Computed values

r²SCAN+rVV10 predicts that beryllium-doped ZrO2, antipolar orthorhombic phase (Pbca), 3.12% of cation sites doped, 1.56% of oxygen sites vacant as compensation (clamped to the polar phase's (111) plane at +2% biaxial strain, in its own lowest orientation, one quasi-random Zr31BeO63 cell) has an average effective coordination number of Be of 3.0, a mean bond length around Be of 1.580 Å, an average effective coordination number of Zr of 6.7, a mean bond length around Zr of 2.160 Å, an average effective coordination number of O of 3.3 and a mean bond length around O of 2.129 Å.